gamma-sodium hexafluorozirconate | r2SCAN meta-GGA | elastic tensor component C<sub>46</sub>: 2.7 GPa
La<sub>2</sub>Ir<sub>3</sub>Al in R-3m | r2SCAN meta-GGA | ε″ (interband, 3 eV): 20 | ε″ (interband, 5 eV): 9.0
In5Sn2Bi5 in C2/m | r2SCAN+rVV10 | E<sub>f</sub>: 0.1 eV per atom
NaCeVF6 in P-31c | r2SCAN+U | V/N: 15 Å^3/atom
Sc<sub>4</sub>CuAu<sub>2</sub>Zn in R-3m | r2SCAN meta-GGA | magnitude of the Zn quadrupole coupling constant: 1.50 MHz | position of the highest-frequency peak in the zinc NQR spectrum: 0.451 MHz
VMnFeRu in F-43m | r2SCAN meta-GGA | mean V Bader volume: 9.8 Å³ | mean Mn Bader volume: 10.8 Å³ | mean Fe Bader volume: 12.8 Å³ | mean Ru Bader volume: 18.1 Å³
Ca<sub>5</sub>Ga<sub>2</sub>P<sub>6</sub> in Pbam | HSE06 hybrid DFT | calculated minimum direct band gap: 0.94 eV | bandgap calculated with spin–orbit coupling (SOC): 0.95 eV
BaLa14Y in Amm2 | r2SCAN meta-GGA | ρ × λ (worst axis): 42.1 ×10⁻¹⁶ Ω m²
MnFe<sub>14</sub>Ge in Cmmm | r2SCAN meta-GGA | ρ × λ (worst axis): 15.6 ×10⁻¹⁶ Ω m² | transport spin polarisation: 47 %
Sc8SiTe4Se3 in R-3m | r2SCAN meta-GGA | unscreened plasma energy of the conduction electrons: 2.96 eV | unscreened plasma energy (minimum over polarisation directions): 2.15 eV | first (lowest) plasmon energy: 17.26 eV | fraction of incident sunlight absorbed by an opaque specimen: 58 % | luminous transmittance of a 10 nm thick film: 48 % | width of the energy range where the principal components of Re ε differ in sign: 0.43 eV
Ca3Ta4O12F2 in R-3m | r2SCAN shifted to the HSE06 gap | ordinary refractive index at 589 nm: 2.02 | index of refraction for c-polarized light (589 nm): 1.96
LaAlGe (lanthanum aluminum germanide) in P6<sub>3</sub>/mmc | r2SCAN meta-GGA | shortest Al–Ge bond length: 2.48 Å | shortest La–Al bond length: 3.29 Å | shortest La–Ge bond length: 3.29 Å
K<sub>2</sub>PbNiF<sub>6</sub> in Pmmn | r2SCAN+U | E<sub>f</sub>: -2.6 eV per atom
LaCu<sub>2</sub>Al in P6<sub>3</sub>/mmc | r2SCAN meta-GGA | modulus of elasticity in shear: 20.2 GPa | elastic modulus: 55.8 GPa | ν: 0.38 | calculated density: 6.12 g/cc | bulk modulus under hydrostatic loading: 76.0 GPa | universal anisotropic index: 6.9
ZrPtCuSi<sub>2</sub> in I-4m2 | r2SCAN meta-GGA | elastic tensor component C<sub>11</sub>: 254 GPa | elastic tensor component C<sub>12</sub>: 120 GPa | elastic tensor component C<sub>13</sub>: 140 GPa | elastic tensor component C<sub>33</sub>: 313 GPa | elastic tensor component C<sub>44</sub>: 91.3 GPa | elastic tensor component C<sub>66</sub>: 79.7 GPa
LaAu<sub>3</sub>Zn<sub>9</sub> in C2/m | r2SCAN meta-GGA | free-carrier plasma frequency: 4.48 eV | rms band velocity at the Fermi level: 5.63 ×10⁵ m/s | product of electrical resistivity ρ and carrier mean free path λ: 15.2 ×10⁻¹⁶ Ω m² | ħω_p,min: 4.08 eV | Drude plasma energy (maximum over directions): 5.15 eV | best-axis ρλ: 12.8 ×10⁻¹⁶ Ω m²
LiGdHgPb in F-43m | r2SCAN meta-GGA | total DOS at the Fermi energy calculated with SOC: 0.16 per eV per atom
Al<sub>2</sub>WO<sub>6</sub> in P4<sub>2</sub>/mnm | r2SCAN meta-GGA | shortest Al–O bond length: 1.88 Å | shortest W–O bond length: 1.90 Å
Zn2Ga8Al in C2/m | r2SCAN meta-GGA | average net Bader charge per Zn atom: -0.13 e | average net Bader charge per Ga atom: -0.12 e | average net Bader charge per Al atom: 1.21 e
BaTa<sub>2</sub>O<sub>6</sub> (barium metatantalate) in P4/mmm | r2SCAN meta-GGA | modulus of elasticity in shear: 97.5 GPa | elastic modulus: 254 GPa | ν: 0.30 | calculated density: 7.77 g/cc | bulk modulus under hydrostatic loading: 213 GPa | universal anisotropic index: 1.0; vs expt.: BaTa2O6 (hexagonal, P6/mmm): density 7.65 g/cm³ (experimental density)
MnIn<sub>2</sub>SnBr<sub>6</sub> in P2<sub>1</sub>/c | r2SCAN+U+rVV10 | electric field gradient (EFG) V<sub>zz</sub> at manganese nuclei: -0.44 ×10²¹ V/m² | η<sub>Q</sub>(Mn): 0.63 | magnitude of the Mn quadrupole coupling constant: 3.54 MHz | position of the highest-frequency peak in the manganese NQR spectrum: 0.996 MHz | electric field gradient (EFG) V<sub>zz</sub> at indium nuclei: -1.48 ×10²¹ V/m² | η<sub>Q</sub>(In): 0.64
C<sub>6</sub>H<sub>10</sub>INO<sub>2</sub> in P-1 | r2SCAN+rVV10 | shortest H–N bond length: 1.02 Å | shortest C–H bond length: 1.09 Å | shortest C–O bond length: 1.22 Å | shortest C–N bond length: 1.34 Å | shortest C–I bond length: 2.20 Å
CePaMoO<sub>6</sub> in P-31c | r2SCAN+U shifted to the HSE06 gap | ordinary refractive index at 589 nm: 1.50 | index of refraction for c-polarized light (589 nm): 1.12
VRu in P2/m | r2SCAN meta-GGA | calculated VBM–CBM gap: 0.0 eV; vs expt.: VRu (CsCl type, Pm-3m): band gap 0 eV (a metal, no gap)
K<sub>3</sub>Y<sub>3</sub>PaS<sub>8</sub> in R-3m | r2SCAN+rVV10 shifted to the HSE06 gap | calculated absorption edge offset above E<sub>g</sub>: 0.20 eV | direct-transition absorption onset at α = 10 × 10⁴ cm⁻¹: 4.68 eV | 589 nm absorption coefficient due to k-conserving transitions: 3.1 per μm | η<sub>max</sub> of an ideal 0.5 μm thick solar cell (direct transitions only): 16.4 %
YAcGeO<sub>5</sub> in C2/c | r2SCAN meta-GGA | electron effective mass m<sub>n</sub>* (density of states): 0.39 m₀ | effective DOS N<sub>c</sub> (T = 300 K): 6.2e+18 per cm³ | CB1–CB2 separation: 1.38 eV | hole eff. mass: 2.0 m₀ | valence band DOS mass: 6.9 m₀ | effective density of states in the valence band at 300 K: 4.6e+20 per cm³
RbBiOsO<sub>6</sub> in P312 | r2SCAN meta-GGA | energy above hull (E<sub>hull</sub>): 82 meV atom⁻¹ | cohesive energy of the solid: 4.36 eV per atom | calculated density: 5.84 g/cc | formation energy per atom including spin-orbit coupling: -1.169 eV per atom
Ca<sub>4</sub>MgSe<sub>5</sub> in R-3m | r2SCAN+rVV10 | modulus of elasticity in shear: 37.0 GPa | elastic modulus: 91.0 GPa | ν: 0.23 | calculated density: 3.91 g/cc | bulk modulus under hydrostatic loading: 56.3 GPa | universal anisotropic index: 0.17
C<sub>12</sub>H<sub>10</sub>CdCl<sub>2</sub>N<sub>6</sub>S<sub>2</sub> in P2/c | r2SCAN+rVV10 | energy separation ΔE to the next valence band: 0.00 eV
Zr4NiCuP2 in Pm | r2SCAN meta-GGA | shortest Ni–P bond length: 2.30 Å | shortest Cu–P bond length: 2.33 Å | shortest Zr–Ni bond length: 2.68 Å | shortest Zr–P bond length: 2.69 Å
BaNiZrS3 in Cmcm, No. 63 | r2SCAN meta-GGA | Ba 5d partial density of states at the Fermi level per eV per Ba atom: 0.052 | Ni 3d partial density of states at the Fermi level per eV per Ni atom: 0.31 | Zr 4d partial density of states at the Fermi level per eV per Zr atom: 0.22 | S 3p partial density of states at the Fermi level per eV per S atom: 0.047
RbAgPuS<sub>3</sub> in Cmcm | r2SCAN+rVV10 | electron effective mass along [100]: 3.5 m₀ | electron effective mass along [001]: 8.6 m₀